GGA-PBE run on Pb5CdS4Se2 [C2/m] finished: ΔE_f = -0.5 eV atom⁻¹
GGA-PBEsol run on Sr2RuSnO6 [P4/mmm] finished: magnetization M = 0.0 μB per atom
GGA-PBEsol run on C [Fd-3m], -0.5% uniaxial strain along [110] (remark: without LO-TO splitting) finished: highest phonon wavenumber at q = 0 (without LO–TO splitting) = 1319 cm^-1; vs experiment: unstrained C (diamond, Fd-3m): highest zone-centre phonon 1332 cm⁻¹ (single crystal, Raman)
rSCAN run on TlAlF4 [I4/mcm] (remark: doubtful: it includes the strain energy of another functional's geometry) finished: ΔE_f = -3.2 eV atom⁻¹